cesium indium bromide (CsInBr2) (space group No. 166), (0001) biaxial strain, ε = +2.25% by B1WC => theoretical band gap 3.27 eV
bismuth indate (space group No. 161) by DD-RSH-CAM => theoretical band gap 4.82 eV
intermetallic Ru2Pt3 (space group No. 166), (0001) biaxial strain, ε = +2.4% by BEEF-vdW => theoretical band gap 0.00 eV
gallium aluminum phosphide (Ga5AlP6) (space group No. 157) by r2SCAN => theoretical band gap 1.80 eV
C3Ge3SiSn3 (space group No. 8) by HSE06 => theoretical band gap 0.00 eV
Mg3Hf2TiIr3Al3 (space group Imm2) by HSE06 => theoretical band gap 1.54 eV
intermetallic Ti2V2Ir (space group No. 139) by r2SCAN => theoretical band gap 0.00 eV
sodium iron oxide (NaFeO3) (space group No. 148) by PBEsol+SOC => theoretical band gap 0.65 eV